Q: What does r²SCAN+U give for Ga1 Mo1 O6 Sn1 (P42nm, tetragonal) (calculated at 300 K)?
A: The frequency at which the normalised accumulated lattice thermal conductivity reaches 50% is 84 cm⁻¹ and the frequency at which the normalised accumulated lattice thermal conductivity reaches 90% is 220 cm⁻¹.

Q: What does r²SCAN+U give for Bi1 Fe1 O7 Y2 (Imma, orthorhombic) (remark: has imaginary modes)?
A: The most imaginary phonon frequency is -66 cm⁻¹ and the largest phonon frequency in the Brillouin zone is 691 cm⁻¹.

Task: estimate the r²SCAN + SOC result for CuSi2P3 (Imm2) (remark: The undoped crystal's own electrons and holes change the coefficient by 10 μV/K or more up to 10²⁰ per cm³ at 300 K, up to 10²⁰ at 600 K and up to 10²⁰ at 900 K, and the second set's often at heavier doping and lower temperature too. Those values, of which some even have their sign reversed, hang on the overlap, and on giving electrons and holes the same relaxation time. r2SCAN can close a real gap. HSE06 gives these bands a gap of 0.27 eV).
Answer: thermopower S (undoped, T = 300 K) -10 μV/K, thermopower S (undoped, T = 600 K) -24 μV/K and thermopower S (undoped, T = 900 K) -39 μV/K

Q: What does r²SCAN give for O9 Rh2 Se3 (P63/m, hexagonal)?
A: The mean Rh on-site force constant is 481 N/m, the mean Se on-site force constant is 509 N/m and the mean O on-site force constant is 243 N/m.

Q: What does r²SCAN give for Hf2 In1 O12 P3 (R-3c, rhombohedral) (calculated at 300 K)?
A: The frequency at which the normalised accumulated lattice thermal conductivity reaches 50% is 99 cm⁻¹ and the frequency at which the normalised accumulated lattice thermal conductivity reaches 90% is 320 cm⁻¹.

Task: estimate the r²SCAN+rVV10 result for Al2 As1 Bi1 (I-42d, tetragonal).
Answer: per-axis rms displacement of Al atoms from equilibrium at 298 K 0.104 Å, per-axis rms displacement of Bi atoms from equilibrium at 298 K 0.100 Å and per-axis rms displacement of As atoms from equilibrium at 298 K 0.094 Å

Task: estimate the r²SCAN result for Bi1 O19 Ta7 (P6322, hexagonal).
Answer: frequency of the most intense Raman mode 62 cm⁻¹, integrated intensity of the strongest Raman line as a percentage of the total 20, absolute Raman efficiency of the dominant peak 420 ×10⁻⁹ per cm per sr, Raman efficiency (total) 2100 ×10⁻⁹ per cm per sr and average electronic dielectric constant 5.45

Q: What does HSE give for the XPS N 1s signal of As1 Ca4 N1 Te1 (Cmcm, orthorhombic)?
A: The binding energy below the valence band edge is 393.80 eV.

Task: estimate the r²SCAN+rVV10 and HSE06 result for CH3CoNa3O7P2 (P21/m).
Answer: maximum polar-mode LO frequency ωLO 3776 cm⁻¹

Q: What does r²SCAN give for magnesium orthotitanate (Pbam, orthorhombic)?
A: The electron Fröhlich parameter αe is 7.54, the Frohlich coupling strength for holes is 3.84, the hole polaron binding energy is 265 meV, the hole-polaron mass m_pol is 3.2 m0 and the ⟨ħω_LO⟩ is 66 meV.

Task: estimate the r²SCAN + SOC result for electrons in yavapaiite-type BaGe(PO4)2 (C2/m).
Answer: maximum power factor per unit relaxation time (PF/τ) at 300 K 6.9 ×10¹⁰ W/(m K² s), maximum power factor per unit relaxation time (PF/τ) at 600 K 19 ×10¹⁰ W/(m K² s) and maximum power factor per unit relaxation time (PF/τ) at 900 K 30 ×10¹⁰ W/(m K² s)

Q: What does r²SCAN give for Y3GaO6 (Cmc21)?
A: The root-mean-square displacement of yttrium atoms along a at 298 K is 0.064 Å, the RMS atomic displacement (Y, b axis, 298 K) is 0.066 Å, the r.m.s. amplitude of thermal vibration of Y along the c-axis at T = 298 K is 0.063 Å, the root-mean-square displacement of gallium atoms along a at 298 K is 0.074 Å, the RMS atomic displacement (Ga, b axis, 298 K) is 0.067 Å and the r.m.s. amplitude of thermal vibration of Ga along the c-axis at T = 298 K is 0.058 Å.

Task: estimate the r²SCAN result for NASICON-type SrTi4(PO4)6.
Answer: mean Sr on-site force constant 95 N/m, mean Ti on-site force constant 390 N/m, mean P on-site force constant 979 N/m and mean O on-site force constant 350 N/m

Q: What does r²SCAN+rVV10 give for As2 K2 S6 Sn1 (P-3, trigonal) (calculated at 600 K)?
A: The lattice contribution to the thermal conductivity is 0.88 W/mK, the κL (isotopically pure) is 0.88 W/mK, the lattice thermal conductivity κL for 100 nm grains is 0.79 W/mK, the thermal diffusivity due to phonons is 0.54 mm²/s, the volumetric heat capacity at constant volume is 1.61 MJ/(m³ K) and the anharmonic linewidth/frequency (heat-capacity-weighted, %) is 7.5.

Task: estimate the r²SCAN+rVV10 and r²SCAN result for YBiTe3 (R3m) (remark: signs depend on the cell's orientation).
Answer: piezoelectric tensor component e15 0.37 C/m², piezoelectric tensor component e22 0.53 C/m², piezoelectric tensor component e31 0.48 C/m² and piezoelectric tensor component e33 0.89 C/m²

Q: What does r²SCAN + SOC give for holes in Ba2Sr3CaMg2Si4O16 (Pm)?
A: The maximum power factor per unit relaxation time (PF/τ) at 300 K is 17 ×10¹⁰ W/(m K² s), the maximum power factor per unit relaxation time (PF/τ) at 600 K is 25 ×10¹⁰ W/(m K² s) and the maximum power factor per unit relaxation time (PF/τ) at 900 K is 27 ×10¹⁰ W/(m K² s).